First-principles data

[PW91] monoclinic ordered Mg₀.₃₇₅Cd₀.₆₂₅Te (No. 6) (remark: doubtful: it includes the strain energy of another functional's geometry): total energy with respect to the Amm2 configuration with 54% unlike-atom pairs = -0.248 meV atom⁻¹